rev-vdW-DF2//r²SCAN+rVV10 gives TiCp2Cl2 adsorbed on α-cristobalite SiO2(101) with 4.9 single silanols per nm² (coverage 0.61 per nm², intact) (remark: the same calculation in r2SCAN+rVV10 missed its lab check) an adsorption energy (negative if bound) of -0.84 eV.
RPBE predicts that H₂O on unpassivated, bare Ir(111) (undissociated, 0.98 molecules/nm²) (remark: the same calculation in r2SCAN+rVV10 missed its lab check) has an adsorption energy (negative if bound) of -0.10 eV.
rev-vdW-DF2 predicts that AsH3 adsorbed on bare Mo(110) (coverage 0.89 per nm², intact) (remark: the same calculation in r2SCAN+rVV10 missed its lab check; at best metastable, as a reacted form is lower in r2SCAN+rVV10) has an adsorption energy (negative if bound) of -1.04 eV.
ωB97M-V//r²SCAN+rVV10 gives hexafluorobutadiene adsorbed on amorphous HfO2 with 6.7 OH per nm² (undissociated, 0.84 molecules/nm²) (remark: not checked against measurements; one small patch, and a learned potential made the glass) an adsorption energy (negative if bound) of -0.83 eV.
rev-vdW-DF2//r²SCAN+rVV10 gives HfCp(NMe2)3 adsorbed on Si(100)-(2×1), with one F on each dimer atom (coverage 0.85 per nm², intact) (remark: not checked against measurements; partly dissociated, with a bond stretched by over 18%; at best metastable, as a reacted form is lower in r2SCAN+rVV10) an adsorption energy (negative if bound) of -1.02 eV.
vdW-DF2 gives RuCpEt(CO)2 adsorbed on TiN(111), with a full layer of O in the places of the next N, and H on one O in three (undissociated, 1.08 molecules/nm²) (remark: not checked against measurements; an idealized termination) an adsorption energy (negative if bound) of -0.78 eV.
r²SCAN+rVV10 gives HCHO/CoSi₂(111), clean surface, Si-Co-Si trilayer termination (undissociated, 0.91 molecules/nm²) (remark: not checked against measurements) an adsorption energy (negative if bound) of -1.60 eV.
rev-vdW-DF2 gives H₂ on Rh(111) in the presence of preadsorbed Cp (1.3 × 10¹⁴ cm⁻²) (in-plane cell area 1.57 nm²) (remark: this method missed its lab check on clean surfaces; it may split as it lands) an adsorption energy (negative if bound) of -0.40 eV.
r²SCAN+rVV10 predicts that AlMe3 adsorbed on bare 4H-SiC(11-20) (undissociated, 0.93 molecules/nm²) (remark: this method missed its lab check; counts from the monomer, though the vapour can be largely dimers) has an adsorption energy (negative if bound) of -3.31 eV.
rev-vdW-DF2 gives Ru(PhEt)(chd) adsorbed on Ru(0001) precovered with 5.0 O per nm² (1.59 nm² cell, PhEt: ethylbenzene, chd: 1,3-cyclohexadiene) (remark: this method missed its lab check on clean surfaces) an adsorption energy (negative if bound) of -1.82 eV and a change in adsorption energy from the clean surface (positive if weaker) of 0.12 eV.
optB88-vdW//rev-vdW-DF2 gives the Si-terminated (101̄1) slab of hexagonal MoSi₂ with adsorbed cyclic CH(SiH₃)CHCHCHCH (remark: the same calculation in rev-vdW-DF2 missed its lab check) an adsorption energy (negative if bound) of -1.21 eV and a formation energy (against SiH4(g), CH4(g) and H2(g)) of 4.75 eV.
RPBE gives H₂S on unpassivated, bare Ni(111) (undissociated, 1.20 molecules/nm²) (remark: the same calculation in r2SCAN+rVV10 missed its lab check; at best metastable, as a reacted form is lower in r2SCAN+rVV10) an adsorption energy (negative if bound) of -0.19 eV.
rev-vdW-DF2//r²SCAN+rVV10 predicts that the H adatom on β-Si₃N₄(0001) bearing 6.0 OH and 6.0 NH groups per nm² (adsorbate density 0.67 nm^-2) (remark: not checked against measurements; the surface is metastable, as it has a lower form) has an adsorption energy (negative if bound) of -0.10 eV and an adsorption energy (against half a free H2 molecule) of 2.33 eV.
r²SCAN+rVV10 gives CH₂F₂ on the bare RuAl(110) surface (undissociated, 1.00 molecules/nm²) (remark: this method missed its lab check) an adsorption energy (negative if bound) of -0.34 eV.
r²SCAN+rVV10 predicts that H₂ on chlorinated rutile TiO₂(110) (2.6 terminal Cl and 2.6 bridging Cl per nm²) (undissociated, 0.87 molecules/nm²) (remark: not checked against measurements; depends on the slab's thickness) has an adsorption energy (negative if bound) of -0.21 eV.
r²SCAN+rVV10 gives HfCl4 adsorbed on graphite(0001) (undissociated, 0.77 molecules/nm²) (remark: not checked against measurements) an adsorption energy (negative if bound) of -0.48 eV.